First-principles data

DFT-r2SCAN gives Pt3B(0001) surface [P6/mmm, #191] (remark: perhaps lowered by a distortion) a surface energy γ of 1.4 J/m2.
r²SCAN+rVV10 predicts that rubidium lead tribromide [Pnma, #62] has a cell volume per atom of 35 Å^3/atom.
DFT-r2SCAN predicts that SrLa4ON4 [I4/m, #87] has a magnetization M of 0.0 μB per atom.
r²SCAN+U predicts that Ni5HfO4(BO3)2(010) surface [Pnma, #62] has a surface energy γ of 1.4 J/m2.
DFT-r2SCAN gives vacancy-ordered double perovskite cesium tin(IV) bromide a magnetization M of 0.0 μB per atom.
DFT-r2SCAN predicts that La2Zr3Ge4 [P2_1/c, #14] has a G-modulus of 58 GPa and a Young's modulus E of 146 GPa.
DFT-r2SCAN predicts that WRh7 [C2/m, #12] has a density of 13.46 g/cc, a signed distance to the hull of all other phases (positive above) of 56 meV per atom, an atomisation energy per atom of 5.86 eV per atom and an electronic DOS g(EF) of 1.32 per eV per atom.
DFT-r2SCAN predicts that Mg3Ag2 [I4/mmm] has a ΔHf of -0.2 eV per atom.